PBEsol ΔSCF on r2SCAN+rVV10 geometries predicts that a surface Hf atom (bonded to 3 O and 4 F, and to F of the adsorbate; 2.2 Å below the adsorbate-free surface's top heavy atom) beside intact adsorbed CHF3 on monoclinic HfO₂ (-111) surface after fluorination (18.3 × 10¹⁴ F atoms/cm²) (surface coverage 0.76 nm⁻²) (remark: its lab check passed, but had no case like this; the surface is metastable, as it has a lower form; its calibration, in a metal, may not carry over; less sure for a transition metal in a compound) has a Hf 4f7/2 core ionization energy (relative to the vacuum level of the surface with no adsorbate, calibrated using one experimental peak) of 24.36 eV.